As measured, BaTiO3 (P4mm) has a shear modulus of 38 GPa (ceramic, 298 K, about 99% dense, ultrasonic), a Young's modulus of 110 GPa, a Poisson's ratio of 0.3 (ceramic, poled, 5.55 g/cm3), a longitudinal speed of sound of 5.3 km/s (piezoelectric transducer material) and a transverse speed of sound of 3160 m/s (298 K, poled ceramic, constant D). Within r²SCAN, rhombohedral BTO (remark: doubtful: two programs disagree under PBEsol) is found to have a shear modulus (Hill average) of 53.70 GPa, a Young's modulus (Hill average) of 139.4 GPa, a Poisson's ratio (Hill average) of 0.298, a longitudinal speed of sound in a polycrystal of 5.600 km/s, a transverse speed of sound in a polycrystal of 3.006 km/s and an elastic Debye temperature of 424.6 K.